DFT results

| crystal | space group | method | remark | ΔE_mix vs. I41/amd HfGeO₄ and I41/amd HfSnO₄ [meV per atom] |
|---|---|---|---|---|
| ordered HfSn₀.₅Ge₀.₅O₄ | I4̄m2 | LDA | doubtful: it includes the strain energy of another functional's geometry | 8.897 |